Compound, Symmetry, Case, Functional, Remark, Result
α-aluminium oxide, No. 167, "F(O)-Mg(Al), charge -1, spin 1/2, about C1 symmetry, nucleus: O with 4 Al at 1.82 to 2.04 Å, 2.04 Å from the atom with the most spin", HSE06, this charge is never the stable one, ¹⁷O A_iso -165 MHz; ¹⁷O dipolar hyperfine coupling T (A∥ = a_iso + 2T) -9.87 MHz; CQ(¹⁷O) 2.25 MHz; EFG asymmetry parameter η 0.72; atomic spin population (Voronoi partitioning) 0.098 electrons; Ns↑ − Ns↓ in the atom's PAW sphere 0.017 electrons
a single Ge adatom on Ta(110), -, -, RPBE, not checked against measurements, ΔE_ads from the free atom (negative = exothermic) -4.344 eV
HCOO on Ru(0001) + 3.1 Me-amd/nm² precoverage, -, "1.59 nm² cell, Me-amd: N,N'-dimethylacetamidinate", r2SCAN+rVV10//rev-vdW-DF2, the same calculation in rev-vdW-DF2 missed its lab check on clean surfaces, "E_form (ref. H2O(g), CH4(g), H2(g)) 0.91 eV"
otherwise H-covered Si(001)-2×1, -, "band of the bend of GeH bonded to Ge and two Si (2 modes per cell) at the reacting site after the step Ge2H6(g) → Ge2H5* + H* (at the two atoms of one dimer (bare Ge and bare Ge)), 2.4 nm² cell", r2SCAN+rVV10, the product may have lower forms, harmonic vibrational frequency of the band's lowest mode 557 1/cm; highest harmonic normal-mode frequency within the band 571 1/cm
SiO2 on the polar faces of Al0.25Ga0.75N, -, "N atom (bonded to 1 H at 1.01 Å, 1 Al at 1.91 Å and 2 Ga at 1.97 Å; bonded to the added H; 6.1 Å into the Al0.25Ga0.75N from the interface at the N face (000-1) of Al0.25Ga0.75N) at interstitial H (charge +1; 5.1 Å into the Al0.25Ga0.75N from the interface at the N face (000-1) of Al0.25Ga0.75N) in a stack", PBEsol ΔSCF on HSE06 geometries, atoms' shifts narrowly missed their lab check; one small model of the interface, N 1s chemical shift relative to the same atom in the absence of the defect 1.07 eV; ΔEB^initial(N 1s) vs. the same atom without the defect 0.69 eV; final-state component of the N 1s CLS vs. the same atom in the defect-free cell 0.38 eV
pseudomorphic Al0.25Ga0.75N/GaN(0001), -, Ga atom (bonded to 3 N at 1.93 Å; 2.0 Å from the defect's centre; 6.2 Å into the GaN from the interface at the Ga face (0001) of GaN) at an N vacancy (charge +1; 6.2 Å into the GaN from the interface at the N face (000-1) of GaN) in a stack, HSE06, one small model of the interface; the alloy is an ordered stand-in, ground-state IAO charge of Ga 0.69 e
pristine (0001) surface of hexagonal La2O3, -, "ordered monolayer of the phosphonic acid C10H6F17O3P (R-PO(OH)2 → RPO3H* + H*, R = 1H,1H,2H,2H-perfluorodecyl, H* on a surface anion), 2.49 molecules per nm², 1 per cell", rev-vdW-DF2, "not checked against measurements; protons moved, so the layer isn't quite the equation's product; includes a rearrangement of the surface", "average reaction energy per adsorbate (uncoated surface and gas as reference, negative = favourable) -4.19 eV; monolayer formation energy per unit area from the uncoated surface and the gas (negative if favourable) -10.5 eV/nm²"
N vacancy with added OH near the interface of Si3N4 on the polar faces of GaN, -, "1.2 Å into the amorphous Si3N4 from interface 1, the Ga face, (0001), of GaN against Si3N4", HSE06, one site in one model; the passivant doesn't stay bonded at the defect; not checked against measurements, "E_pass with O2 and H2 molecules, EF at midgap of GaN, negative means exothermic -6.12 eV; passivation ΔE (exothermic negative) for reaction with H2O giving off 1/2 H2, Fermi level at gap center of GaN -3.50 eV"
V_O with 2 added F near the a-HfO2/a-SiO2 interface, -, 5.5 Å into the amorphous HfO2 from interface 1, HSE06, one site in one model; a lower structure may be missing; not checked against measurements, "energy of reaction for passivation, atoms referenced to F2 molecules, Fermi energy at midgap of a-HfO2 (negative = exothermic) -8.06 eV; ΔE for passivation by 2 HF with H2 released, negative if exothermic, EF at mid-gap of a-HfO2 -2.25 eV"
tetragonal germanium oxide, -, "point defect Cr(Ge), in its lowest form at each charge", DD-r2SCAN, the supercell may bias an open shell's anisotropy; not checked against measurements, "dΔE_f/dε for (001) in-plane biaxial strain (positive in tension), q = +1, εF = 0 at the VBM 6 meV/%; dE_f/dε (uniaxial stress ∥ [100], tensile ε > 0, q = +1, EF = E_VBM) 1 meV/%"
Hf2Si2O5N2 with an amorphous structure, -, "one Ar atom, at one cell's lowest site, centred 2.4 Å from the nearest atom of the undisturbed glass, closest contact Ar to O 2.75 Å, at rest", r2SCAN+rVV10, a learned potential made the glass; the energy may include a settling of the glass, net charge on the Ar atom by Bader partitioning -0.01 e; largest single-atom displacement of the glass network 0.36 Å; ΔE_strain of the amorphous host 0.18 eV
a-Ga-Zn-O (cation ratio Ga:Zn = 1:2), -, "Zn atom (with a share of the trapped electrons; neighbours O at 1.91, 2.05 and 2.31 Å; nearest metal Zn at 2.34 Å; 4.9 Å from the defect) at interstitial H (charge -1; as a hydroxyl; nearest metals Zn at 2.4 Å, Zn at 2.4 Å, Zn at 2.4 Å, Zn at 2.7 Å and Ga at 2.9 Å)", r2SCAN ΔSCF, "not checked against measurements; a learned potential made the glass; it may ionize in a larger cell; metals trap two of the electrons, and in HSE06 such forms are almost never as stable as charge +1; includes a lasting rearrangement of the glass; without the cell's charged background, about 0.2 eV higher per unit of positive charge", XPS chemical shift ΔEb of the Zn 2p level relative to its mean in the defect-free film -0.41 eV
Si-H bond cleavage in SiH(SiH3)2-H (Si cluster model) by aqueous HF, -, "1 further explicit water, etchant at 1 mol/L, direct path with no adduct", ωB97M-V/SMD//B3LYP-D4, this method missed its lab check, "reactant-complex free energy at 25 °C, referenced to the free reactants 27.9 kJ mol⁻¹; free energy change at 25 °C from the separate reactants to the transition state for Si-F bond making, Si-H bond breaking and H transfer 146.5 kJ mol⁻¹; product-complex free energy at 25 °C, referenced to the free reactants -36.8 kJ mol⁻¹"
W(CH3)6 (g) + 3 CH3CH2OH (g) = W (s) + 3 CH3CHO (g) + 6 CH4 (g), -, -, r2SCAN+rVV10//rev-vdW-DF2, "this method missed its lab check, putting depositions too far uphill", "ΔE_rxn (electronic) -4.41 eV; thermodynamic driving force as ΔG of reaction at 200 °C, each gas at 1 bar -7.98 eV; thermodynamic driving force as ΔG of reaction at 300 °C, each gas at 1 bar -8.64 eV; thermodynamic driving force as ΔG of reaction at 400 °C, each gas at 1 bar -9.29 eV"
N vacancy near the interface of SiO2 on Si3N4 (model 2), -, "4.9 Å into the amorphous Si3N4 from interface 2, at a site bonded to 3 Si", HSE06, one site in one model; the carrier is trapped on other atoms nearby; its rebonding leaves an atom further out short of a bond; not converged with the cell's size; this method missed its lab check, effective correlation energy U_eff at charge state +1 1.76 eV
a-Ga-Zn-O (cation ratio Ga:Zn = 1:1), -, "O atom (bonded to 2 Ga and 2 Zn at 1.88 to 2.47 Å), defect-free, quenched sample 7", HSE06 on r2SCAN geometries, such values missed their lab check; a learned potential made the glass, ¹⁷O quadrupole coupling constant (C_Q) 3.70 MHz